DFT results

Formula  Space group  Case  Method  Remark  Result
orthorhombic MgZnNa4Si2Se8  Amm2  under 1 GPa pressure  HSE06  doubtful  hole eff. mass (directional harmonic avg.) 0.997 mₑ
C16H10CdN4S4  C2  -  r²SCAN+D3(BJ)  doubtful  hole eff. mass (directional harmonic avg.) 3.938 mₑ
tetragonal BaPbTe2  P4/mmm  -  r2SCAN  doubtful  hole eff. mass (directional harmonic avg.) 0.496 mₑ
tetragonal NaLaTi2O6  P4/mmm  -  PBEsol  doubtful  hole eff. mass (directional harmonic avg.) 1.219 mₑ
monoclinic Mg2As2O7  C2/m  with the lattice vectors of Mg2Ta2O7  HSE06  doubtful  hole eff. mass (directional harmonic avg.) 1.838 mₑ
monoclinic InSbF6  C2/m  -3% [100] uniaxial strain  LDA  -  hole eff. mass (directional harmonic avg.) 1.112 mₑ
orthorhombic MgBe3SeTe3  Amm2  -  GAM  -  hole eff. mass (directional harmonic avg.) 0.383 mₑ
tetragonal BeHgGe2P4  I-4  -  r2SCAN  -  hole eff. mass (directional harmonic avg.) 0.214 mₑ
AgLuTe2  R-3m  -  r2SCAN  -  hole eff. mass (directional harmonic avg.) 0.240 mₑ
tetragonal PbZnSe2  I-42d  -  r²SCAN+rVV10  -  hole eff. mass (directional harmonic avg.) 0.828 mₑ
cubic PtN2  Pa-3  +1% [001] uniaxial strain  r2SCAN  doubtful  hole eff. mass (directional harmonic avg.) 0.255 mₑ
triclinic C3H6N8  P-1  ε_biax = +2% in the (001) plane  HSE06+D3(BJ)  doubtful  hole eff. mass (directional harmonic avg.) 3.106 mₑ
monoclinic C4H8N2S2  C2/c  under 2 GPa pressure  PBEsol+D3(BJ)  -  hole eff. mass (directional harmonic avg.) 2.272 mₑ
monoclinic C2H8N2  P21/c  under 2 GPa pressure  LDA  doubtful  hole eff. mass (directional harmonic avg.) 1.070 mₑ
corundum-type In2O3  R-3c  -4.5% uniaxial strain along [1-100]  BLYP  doubtful  hole eff. mass (directional harmonic avg.) 1.479 mₑ
C18H10Cl2O2S2  P-1  at 2 GPa  LDA  doubtful  hole eff. mass (directional harmonic avg.) 3.799 mₑ
rhombohedral Na4CdAs2  R-3m  -  optB88-vdW  -  hole eff. mass (directional harmonic avg.) 0.646 mₑ
monoclinic C6N6O3  P21  ε_biax = +1.5% in the (001) plane  rVV10  doubtful  hole eff. mass (directional harmonic avg.) 4.143 mₑ
orthorhombic LuOBr  Pmmn  with the lattice vectors of ScOBr  HSE06+D3(BJ)  doubtful  hole eff. mass (directional harmonic avg.) 0.712 mₑ
C22H18N4O6S2  P21/c  +1% uniaxial strain along [100]  LDA  -  hole eff. mass (directional harmonic avg.) 5.385 mₑ
cubic MgTiIrGa  F-43m  -  LDA  -  hole eff. mass (directional harmonic avg.) 0.703 mₑ
monoclinic C6H4BCl3N2Te  C2/m  -  r²SCAN+D3(BJ)  doubtful  hole eff. mass (directional harmonic avg.) 1.621 mₑ
tetragonal Ti3Pt4Bi4  I-42m  -  WC  -  hole eff. mass (directional harmonic avg.) 0.572 mₑ
triclinic C8H6BrN3O2  P-1  +2.4% biaxial (001) strain at constant perpendicular cell length  r²SCAN+D3(BJ)  -  hole eff. mass (directional harmonic avg.) 2.737 mₑ; strain energy per atom 1.172 meV/atom; half-trace of the in-plane stress tensor (compression negative) 0.667 GPa
C9H11NO3  P1  -  LDA  doubtful  hole eff. mass (directional harmonic avg.) 6.020 mₑ
triclinic C6H4F8N2O6  P-1  -  rVV10  doubtful  hole eff. mass (directional harmonic avg.) 9.083 mₑ
monoclinic KLiZn3O4  Cm  ε_biax = +0.5% in the (001) plane  SG4  -  hole eff. mass (directional harmonic avg.) 1.026 mₑ
CsHgScF6  P312  on the lattice of CsHgGaF6  HSE06  doubtful: two programs disagree under PBEsol  hole eff. mass (directional harmonic avg.) 6.414 mₑ
BeNa2F4  I-42m  -  r²SCAN+D3(BJ)  -  hole eff. mass (directional harmonic avg.) 4.211 mₑ
monoclinic MgIn2Se2Te2  C2  ε_biax = -1.2% in the (001) plane  LDA  -  hole eff. mass (directional harmonic avg.) 0.230 mₑ
triclinic Rb2Sb2OSe3  P1  -  r2SCAN  doubtful  hole eff. mass (directional harmonic avg.) 4.130 mₑ
tetragonal BaSr2CaSb2O  I4mm  -  r2SCAN  doubtful  hole eff. mass (directional harmonic avg.) 0.312 mₑ